When Ge2Si3C2 [R3m, rhombohedral] (pressure: 4.5 GPa) is calculated with GFN1-xTB (tight binding), the cell volume per atom is 15.8 Å³ per atom. When AgAu3Al4O8 [Imm2] is calculated with r2SCAN (remark: doubtful), the hole effective mass (harmonic mean over directions) is 0.481 m_0.